Computed values

PdRb₂Br₄ in No. 64 by HSE06 hybrid DFT -> calculated VBM–CBM gap 1.29 eV